Compound & Case & Theory & Result \\
\hline
HfO2 + 6.25 at.% La + 6.25 at.% Ta (cation basis), orthorhombic Pbca, antipolar & clamped to the polar phase's (001) plane at 0% biaxial strain, in its own lowest orientation, one quasi-random Hf28La2Ta2O64 cell & r2SCAN+rVV10 & average QTAIM atomic charge of La 2.15 e; average QTAIM atomic charge of Hf 2.73 e; average QTAIM atomic charge of Ta 3.04 e; average QTAIM atomic charge of O -1.36 e \\
monoclinic (P21/c) Hf0.5Zr0.5O2 with La on 9.38% of the cation sites and P on 9.38% of the cation sites & stress-free, one quasi-random Hf13Zr13La3P3O64 cell & r2SCAN+rVV10 & average QTAIM atomic charge of La 2.13 e; average QTAIM atomic charge of Hf 2.72 e; average QTAIM atomic charge of Zr 2.68 e; average QTAIM atomic charge of P 3.85 e; average QTAIM atomic charge of O -1.38 e \\